crystal, method, remark, φ_Bn [eV], φ_Bp [eV]
ScPd2Ga/AlN(0001) interface, r²SCAN with HSE06 band edges, this method failed its lab check, 2.90, 2.71
RbLaO2(10-14) covered by Yb(100), r²SCAN+rVV10 with HSE06 band edges, this method failed a lab check: a barrier's change between two metals on one substrate, 0.05, 4.70
NbSn2/Si(110) interface, r²SCAN with HSE06 band edges, this method failed its lab check, 0.56, 0.56
TiAl3/Si(001) interface, r²SCAN with HSE06 band edges, this method failed its lab check, 0.19, 0.93
HfN(100) contact to ML PtTe2, r²SCAN+rVV10 with HSE06 band edges, "the sheet didn't stay whole; this method failed a lab check: a barrier's change between two contacts, against spectra", 0.712, -0.061
Cu2ZnGeS4(001) covered by TbHg(100), r²SCAN+rVV10 with HSE06 band edges, this method failed a lab check: a barrier's change between two metals on one substrate; 4f levels left out, 1.06, 0.60
NbPtSi/Ge(001) interface, r²SCAN with HSE06 band edges, this method failed its lab check, 0.57, 0.09
GeSe(100) covered by Ni2Si(100), r²SCAN+rVV10 with HSE06 band edges, this method failed a lab check: a barrier's change between two metals on one substrate, 0.56, 0.78